compound, space group, system, functional, N(EF) [states/(eV atom)]
Ir, Fm-3m, "free-standing 0.96 nm thick (100) film, 5 atomic layers", PBEsol + non-self-consistent spin-orbit coupling on rescaled r²SCAN geometries, 0.947